First-principles data

At the HSE06-D3(BJ)//r2SCAN+rVV10 level, the reaction O-H* + Si2Cl6 → O-Si(SiCl3)Cl2* + HCl (first ligand exchange; SiCl3 = trichlorosilyl) on monoclinic HfO2(-111) hydroxylated to 2.3 terminal OH/nm² and 2.3 bridging OH/nm², with 2.3 H2O/nm² (1.31 nm² cell) (remark: not checked against measurements; other bonds change too) shows an E_rxn (non-interacting reactants to non-interacting products) of -0.92 eV, an energy of reaction with all products still adsorbed, relative to the isolated reactants of -1.49 eV and an energy of desorption of the volatile reaction product of 0.57 eV.